crystal	space group	functional	result
Ca2Si	Fm-3m	r²SCAN	Bader volume averaged over Ca sites 17.1 Å^3; Bader volume averaged over Si sites 57.6 Å^3
cesium hexachlorotitanate	Fm-3m, #225	r2SCAN+rVV10	Bader volume averaged over Cs sites 34.9 Å^3; Bader volume averaged over Ti sites 8.2 Å^3; Bader volume averaged over Cl sites 30.3 Å^3
CuZr8	I4/mmm, #139	r²SCAN	Bader volume averaged over Zr sites 21.8 Å^3; Bader volume averaged over Cu sites 22.7 Å^3
In2AgRh2Mg5	P4/mbm, #127	r²SCAN	Bader volume averaged over Mg sites 6.9 Å^3; Bader volume averaged over Rh sites 31.4 Å^3; Bader volume averaged over Ag sites 35.1 Å^3; Bader volume averaged over In sites 27.9 Å^3
Ir5Sr2Si4	Fmmm, #69	r²SCAN	Bader volume averaged over Sr sites 17.3 Å^3; Bader volume averaged over Ir sites 23.4 Å^3; Bader volume averaged over Si sites 11.6 Å^3
ZnCo3Zr3	Cmcm, #63	r²SCAN	Bader volume averaged over Zr sites 14.8 Å^3; Bader volume averaged over Co sites 17.1 Å^3; Bader volume averaged over Zn sites 14.9 Å^3
Cu2PbCaF8	I-4, #82	r2SCAN+U	Bader volume averaged over Ca sites 11.3 Å^3; Bader volume averaged over Pb sites 19.4 Å^3; Bader volume averaged over Cu sites 11.6 Å^3; Bader volume averaged over F sites 14.0 Å^3
TaMgBaN3	Cmcm, #63	r²SCAN	Bader volume averaged over Ba sites 23.4 Å^3; Bader volume averaged over Mg sites 5.1 Å^3; Bader volume averaged over Ta sites 10.6 Å^3; Bader volume averaged over N sites 16.3 Å^3